[LDA] Ge2SbGaTe5 (P3m1), +0.75% biaxial strain in the (0001) plane: density of states within about 0.2 eV of the Fermi level = 0.244 states/eV per atom, energy relative to the unstrained cell = 0.579 meV/atom, mean in-plane stress, positive in tension = 0.515 GPa
[PBE] orthorhombic Y3Hf3CoHg2 (Amm2), -2.4% strain applied along the [010] axis: density of states within about 0.2 eV of the Fermi level = 1.273 states/eV per atom